Computed values

According to r2SCAN+U+rVV10, Rb2Cu3NpF12 in C2 has an average Bader volume of Rb of 27.5 Å^3, an average Bader volume of Cu of 9.3 Å^3, an average Bader volume of Np of 16.4 Å^3 and an average Bader volume of F of 14.7 Å^3.

At the r²SCAN level, Fe6Zn2B in Fm-3m shows a real part of the dielectric function at 633 nm of -6.9 and an imaginary dielectric function ε_2(633 nm) of 21.

At the r²SCAN level, AgCu2PS4 in Pmn21 shows an electron effective mass along a of 0.27 m₀, an electron effective mass along c of 0.29 m₀ and an electron effective mass along [010] of 0.31 m₀.

At the r²SCAN level, Ta5NbMo6 in Immm shows an average Bader charge of Ta of 0.55 e, an average Bader charge of Nb of 0.63 e and an average Bader charge of Mo of -0.56 e.

At the r²SCAN level, LaPuN2I in P21/m shows an abs(m_spin) on Pu (SOC) of 3.32 Bohr magnetons.

According to r²SCAN, TiNbC2 in P4/mmm has a 3d-projected local density of states at the Fermi level per eV per titanium atom of 0.44, a 4d-projected local density of states at the Fermi level per eV per niobium atom of 0.42 and a 2p-projected local density of states at the Fermi level per eV per carbon atom of 0.15.

According to r²SCAN, Ca3LaSn2 in Pmc21 has a 3d-projected local density of states at the Fermi level per eV per calcium atom of 0.31, a 5d-projected local density of states at the Fermi level per eV per lanthanum atom of 0.86, a 4f-projected local density of states at the Fermi level per eV per lanthanum atom of 0.071, a 5s-projected local density of states at the Fermi level per eV per tin atom of 0.008 and a 5p-projected local density of states at the Fermi level per eV per tin atom of 0.16.

According to HSE, Ba2PdCl6 in P21/c has a calculated energy gap of 3.30 eV.

According to r²SCAN, La2Pt3Al5 in Ibam has an Al 3p electron count per atom (filled states) of 2.1 and an E_F-referenced center of mass of the occupied Al 3p partial DOS of -3.17 eV.

At the r²SCAN level, TiV2Rh in F-43m shows an average Bader charge of Ti of 1.22 e, an average Bader charge of V of 0.45 e and an average Bader charge of Rh of -2.12 e.

At the r²SCAN level, Y3MgIr3Zn2 in Amm2 shows a real part of the dielectric function at 633 nm of -3.7 and an imaginary dielectric function ε_2(633 nm) of 23.

At the r²SCAN level, BaRhIrP2 in I-4m2 shows a volume per atom of 19.9 Å^3/atom.

At the r²SCAN level, MgPd4Pt in Cmmm shows a shear modulus G of 57.1 GPa, a Young's modulus (Y) of 154 GPa, a transverse contraction ratio of 0.35, a mass per unit volume of 11.9 g/cm3, an inverse volume compressibility of 171 GPa and a universal anisotropy factor A_U of 1.0.

According to r2SCAN+rVV10, La2GeS5 in P21/c has an E_hull of 64 meV per atom, an E_coh per atom of 5.21 eV/atom and a mass per unit volume of 4.14 g/cm3. Experimentally, it has a density of 4.55 g/cm³ (monoclinic, La2GeS5 type, X-ray density).

At the r²SCAN level, La3AlGe in C2/m shows a heat of formation of -0.57 eV/atom.

At the r²SCAN level, C15 NbBe2 (remark: metallic, and in good metals electrons carry most of the heat) shows a K/G of 1.45, a P-wave velocity V_P of 7.60 km s⁻¹, a shear wave velocity of 4.55 km s⁻¹, a mean acoustic wave velocity of 5.04 km s⁻¹, a Debye temperature of 662 K and a κ_ph,min of 1.8 W m⁻¹ K⁻¹.